First-principles data

At the B2GP-PLYP-D3(BJ)//ωB97X-D3(BJ) level, the reaction FeCl₂(CO)₄(g) + e⁻ → FeCl₂(CO)₃⁻(g) + CO(g) (remark: not checked against measurements; spin-contaminated) shows a thermodynamic threshold energy at 0 K of -1.94 eV.
According to PBE0-D3(BJ)//ωB97X-D3(BJ), the gas-phase dissociative electron attachment e⁻ + TaEtCl3 → TaCl3⁻ + C2H5 (remark: not checked against measurements; a ground state's spin is unsure) has a thermodynamic threshold energy at 0 K of 1.31 eV.
At the r2SCAN-D4//ωB97X-D3(BJ) level, the gas-phase dissociative electron attachment e⁻ + MoMeF4 → MoMeF3⁻ + F (remark: not checked against measurements) shows a thermodynamic threshold energy at 0 K of 3.23 eV.
At the r2SCAN-D4//ωB97X-D3(BJ) level, the gas-phase dissociative ionization e⁻ + GeF(dmamp) → GeF + dmamp⁺ (rearranged) + 2 e⁻ (dmamp: 1-dimethylamino-2-methyl-2-propoxo) (remark: not checked against measurements) shows a thermodynamic threshold energy at 0 K of 9.47 eV.
At the B2GP-PLYP-D3(BJ)//ωB97X-D3(BJ) level, the gas-phase ion-pair formation e⁻ + In(NHMe)3 → In(NHMe)2⁻ + NHMe⁺ (rearranged) + e⁻ (remark: not checked against measurements) shows a thermodynamic threshold energy at 0 K of 6.73 eV.
At the PBE0-D3(BJ)//ωB97X-D3(BJ) level, the gas-phase dissociative ionization e⁻ + tBuSH → tBu⁺ + SH + 2 e⁻ (parent molecule: tert-butanethiol) (remark: not checked against measurements) shows a thermodynamic threshold energy at 0 K of 9.64 eV.
At the ωB97M-V//ωB97X-D3(BJ) level, the EI fragmentation CH₃CHFCH₃ + e⁻ → [CH₃]⁺ + CH₃CHF + 2e⁻ (gas phase) (parent molecule: 2-fluoropropane) shows a thermodynamic threshold energy at 0 K of 13.63 eV.
At the ωB97M-V//ωB97X-D3(BJ) level, the gas-phase dissociative ionization e⁻ + Rh(allyl)(CO)3 → Rh(allyl)(CO)2⁺ + CO + 2 e⁻ (remark: not checked against measurements; far from the other functionals) shows a thermodynamic threshold energy at 0 K of 8.00 eV.